solid Fe(C8H10O4)(CO)3 (C8H10O4 has SMILES C=C(C(=C)C(=O)OC)C(=O)OC) (molecular crystal, space group P21/c, Z = 4 in the primitive cell) was studied in rev-vdW-DF2 (remark: this method missed its lab check on differences between like compounds; probably too high, as the crystal has no thermal expansion or disorder), where its entropy of sublimation at 298 K and 1 bar equals 237 J/(mol K).